Computed values

| compound | space group | method | result |
|---|---|---|---|
| hexagonal SnNbNi2 | P63/mmc | DFT (r2SCAN) | DOS at EF 0.69 per eV per atom |
| rhombohedral Rh3ScSi7 | R-3c | DFT (r2SCAN) | ΔEf -0.66 eV/atom |
| monoclinic Sr12P5N2 | C2/m | r2SCAN+rVV10 | total magnetic moment per atom 0.15 Bohr magnetons per atom |
| monoclinic TbBr2Cl | C2/m | r2SCAN+rVV10 | electron effective mass 1.30 m_e |